First-principles data

We ran r2SCAN meta-GGA on a Ta dopant on a Hf site in baddeleyite-type hafnia (ground-state structure at each charge state q) (remark: not checked against measurements) and found that its transition level ε(−/0) measured from the VBM is 4.34 eV, its pressure coefficient of ε(0/-1) − E_V is 21 meV/GPa and its pressure coefficient of the depth of the (0/-1) charge transition level below the conduction band edge is -16 meV/GPa.
When a F interstitial in indium gallium zinc oxide (No. 160) (ordered cell, q = -1, no phonon-electron scattering, isotropic average) is calculated with r²SCAN + T-matrix and Boltzmann transport (remark: this method missed its lab check on dopants that give free carriers; the defect's scattering is probably a little low; the real, disordered material conducts heat much less well), the k_L (300 K, defect conc. 1e17 cm⁻³) is 24.8 W/mK, the κ_lat(300 K) at a defect concentration of 1×10¹⁸ cm⁻³ is 24.7 W/mK, the k_L (300 K, defect conc. 1e19 cm⁻³) is 24.2 W/mK, the phonon thermal conductivity at 300 K and a defect density of 1 × 10²⁰ cm⁻³ is 20.9 W/mK and the κ_lat(300 K) at a defect concentration of 1×10²¹ cm⁻³ is 12.8 W/mK.
When Na2In (No. 20) (geometry optimized at the r²SCAN level, axis convention a < c < b) is calculated with r2SCAN meta-GGA (remark: its Fermi surface is small, so slight doping could change this greatly), the average Fermi velocity is 3.80 ×10⁵ m/s.
We ran r²SCAN on r²SCAN+rVV10 geometries on a surface O atom (bonded to H and Si, and to B of the adsorbate; donating an H bond to O; 0.1 Å below the adsorbate-free surface's top heavy atom) beside intact adsorbed BF3 on α-quartz SiO2(0001) with a geminal silanol density of 9.7 nm⁻² (adsorbed at a surface density of 0.70 × 10¹⁴ per cm²) and found that its Bader effective charge of oxygen in the ground state is -1.54 e and its O Bader charge (core-hole state, incl. hole charge) is -0.91 e.
We ran ωB97M(2)//PBE0-D3(BJ) on the gas-phase reaction AlMe2(OEt) → AlHMe2 + MeCHO (remark: not checked against measurements) and found that its reaction enthalpy ΔH_r at T = 298 K is 200.1 kJ mol⁻¹.
When the reaction O-H* + ZrCl4 → O-ZrCl3* + HCl (first ligand exchange) on dimerized silicon (100)-(2×1) whose dimers each carry one hydrogen atom and one OH group, the latter always on the same side of the row (calculated in a cell of 1.18 square nanometers) is calculated with r²SCAN+rVV10, the outward dipole moment of the cell at the transition state relative to the unreacted surface is -0.73 e Å, the TS partial charge on the reacting O atom (Hirshfeld partitioning) is -0.38 e, the TS partial charge on the reacting H atom (Hirshfeld partitioning) is 0.07 e, the TS partial charge on the reacting Zr atom (Hirshfeld partitioning) is 0.88 e, the TS partial charge on the reacting Cl atom (Hirshfeld partitioning) is -0.02 e and the outward dipole moment change Δμ per cell after the reaction step, relative to the surface before it, excluding any gas-phase product is -0.68 e Å.
We ran DFT (PBEsol) on wurtzite AlN with Ca on 8.33% of the cation sites and Hf on 8.33% of the cation sites ((0001) film at 0% biaxial strain, one quasi-random Al40Ca4Hf4N48 cell) (remark: not checked against measurements) and found that its stiffened longitudinal acoustic velocity along c is 8.58 km/s.
When dizirconium silicide (No. 140) (single-crystalline, (101) top surface, in-plane current with I ⟂ [11-1], specularity parameter p = 0 at all surfaces) is calculated with r²SCAN + a Boltzmann size-effect model (remark: not checked against measurements; its bulk resistivity comes from a calculation that missed its lab check), the electrical resistivity at T = 295 K for a square cross-section interconnect line with 5 nm width is 86.4 uOhm cm, the electrical resistivity at T = 295 K for a square cross-section interconnect line with 10 nm width is 56.9 uOhm cm and the electrical resistivity at T = 295 K for a square cross-section interconnect line with 20 nm width is 42.1 uOhm cm.
We ran transition-state theory on rev-vdW-DF2//r²SCAN+rVV10 on the reaction OctPO3H2 → C8H18O3P* + H* (by O-H scission; OctPO3H2 = octylphosphonic acid) on amorphous Al2O3 surface with an OH density of 7.2 nm⁻² (2.22 nm² supercell, gas pressure 10 Pa) (remark: this method missed its lab check on sticking probabilities; includes a surface proton's move; one patch of a glass that a learned potential made; other bonds change too; the product can fall back, so it assumes a further step that takes 1 s; the slab has a lower form) and found that its log10 of the net rate per site in s⁻¹ at 150 °C, ignoring competing reactions is -2.0, its log10 of the net rate per site in s⁻¹ at 250 °C, ignoring competing reactions is -1.5, its log10 of the net rate per site in s⁻¹ at 350 °C, ignoring competing reactions is -1.1 and its log10 of the net rate per site in s⁻¹ at 450 °C, ignoring competing reactions is -1.3.
We ran harmonic transition-state theory on r²SCAN+rVV10//rev-vdW-DF2 on the reaction Ru(C6H6)(chd)* → Ru(cyclo[CCHCHCHCHCH])(chd)* + H* on Ru(0001) precovered with 7.5 O per nm² (1.59 nm² cell, chd: 1,3-cyclohexadiene) (remark: the same calculation in rev-vdW-DF2 missed its lab check on clean surfaces' barriers; the barrier may be too high, as the path starts above the reactants' lowest state; any barrier to entering the layer is left out; may be too fast, as any rise to the separated fragments isn't counted) and found that its common logarithm of the reaction probability per surface collision from the gas phase at 300 °C, layer blocking not included is 0.0.
When the overall reaction MoCl5(g) + (5/3) NH3(g) = Mo(s) + (5/6) N2(g) + 5 HCl(g) is calculated with optB88-vdW//rev-vdW-DF2 (remark: this method missed its lab check, putting depositions too far uphill), the electronic energy of reaction is 2.31 eV, the reaction free energy ΔG(T = 200 °C, p_i = 1 bar for each gas) is -0.11 eV, the reaction free energy ΔG(T = 300 °C, p_i = 1 bar for each gas) is -0.51 eV and the reaction free energy ΔG(T = 400 °C, p_i = 1 bar for each gas) is -0.92 eV.